{"formula": "bare monoclinic HfO2(-111)", "case": "reaction WCl5 → WCl4* + Cl* (dissociative adsorption), 1.31 nm² cell", "xc": "transition-state theory on r2SCAN+rVV10", "remark": "this method missed its lab check on barriers", "base-10 logarithm of the rate constant (s⁻¹) at 100 °C, with the adsorbed state as the initial state": 6.9, "base-10 logarithm of the rate constant (s⁻¹) at 200 °C, with the adsorbed state as the initial state": 8.1, "base-10 logarithm of the rate constant (s⁻¹) at 300 °C, with the adsorbed state as the initial state": 8.8, "base-10 logarithm of the rate constant (s⁻¹) at 400 °C, with the adsorbed state as the initial state": 9.4}
{"formula": "interstitial O near the interface of HfO2 on Si(001)", "case": "8.0 Å into the Si from interface 2, the lower (001) face of Si against HfO2, bonded to 2 Si at charge 0, Fermi level at the VBM of Si, against O2 molecules", "xc": "HSE06", "remark": "one site in one model; not converged with the cell's size; not checked against measurements", "formation energy of the defect with charge q = 0 [eV]": -2.75}
{"formula": "(101)-oriented α-cristobalite SiO₂ with a single-silanol surface concentration of 4.9 × 10¹⁴ cm⁻²", "case": "O atom (in C10H10O3Y; bonded to O and C; one of 2 alike) of the adsorbed product of the step O-Y(C5H5)2* + O3 → O-Y(C5H5)(C5H5O3)* (earlier: YCp3 binds at O-H and loses Cp as CpH), coverage 0.61 per nm²", "xc": "PBEsol ΔSCF on r2SCAN+rVV10 geometries", "remark": "not checked against measurements; the product may have lower forms; less sure, as electrons probably drifted into a level that the hole pulls down", "O 1s binding energy shift relative to O bonded to O in gas-phase O₃ [eV]": -2.94}
{"formula": "Ga/P-codoped Hf₀.₅Zr₀.₅O₂ in the antipolar Pbca phase, 6.25 cation% Ga and 6.25 cation% P", "case": "stress-free, one quasi-random Hf14Zr14Ga2P2O64 cell", "xc": "r2SCAN+rVV10", "effective coordination number of Ga": 5.2, "average bond length l_av of Ga [Å]": 1.996, "effective coordination number of Hf": 6.6, "average bond length l_av of Hf [Å]": 2.125, "effective coordination number of Zr": 6.5, "average bond length l_av of Zr [Å]": 2.137}